DFT results

[transition-state theory on r2SCAN+rVV10] single Ir adatom at an A-type step on Ir(111) with 50% In in the edge row, at every other site (remark: this method missed its lab check on barriers; the adatom is metastable, as it's lower once it enters or rearranges the surface; the added element's arrangement is assumed): per-path rate constant for hopping along the foot of the step at 25 °C = 4e-09 s⁻¹, per-path rate constant for hopping along the foot of the step at 100 °C = 6.6e-05 s⁻¹, per-path rate constant for hopping along the foot of the step at 250 °C = 4.3 s⁻¹, per-path rate constant for hopping along the foot of the step at 400 °C = 2000 s⁻¹